DFT results

A 2D form of S5 Se5 Sn4 Ti1 (space group Cm) (thickness of 2 layers) was studied in HSE06+D3(BJ), where its calculated electronic band gap equals 0.9 eV.
Within HSE03, Ag1 Pd2 Zr1 (space group P4/mmm) is found to have a calculated electronic band gap of 0.0 eV.
A (110)-oriented surface of Ir1 Ni1 Sc1 Y1 (space group F-43m) (11.6 Å thick film) was studied in v2-sregTM, where its work function Φ equals 3.6 eV.
Within HISS, Ta2W2O11 (space group R-3m) (remark: doubtful) is found to have a directional harmonic mean hole mass ⟨1/mh*⟩⁻¹ of 1.979 mₑ.
Within HSE06, Cs1 K2 Li3 O12 Se3 (space group Imm2) is found to have a mean K–neighbor distance (16 nearest neighbors) of 3.405 Å.
A Ni dopant on a Pt site (Ni_Pt) (4-fold site) in Cu1 Ge4 Pt3 Y2 (space group C222) (1 of 9 replaced) was studied in r2SCAN+rVV10, where its ΔE_sub equals 0.7 eV.
A (11-20)-oriented surface of Ag1 Ir1 La2 (space group R-3m) (6.3 Å thick film) was studied in vdW-DF-cx, where its work function Φ equals 2.8 eV.
The (100) surface of Ba2Sc2Sb2P (space group I4/mmm) (12.3 Å film) was studied in PBEsol, where its specific surface energy equals 0.7 J/m^2.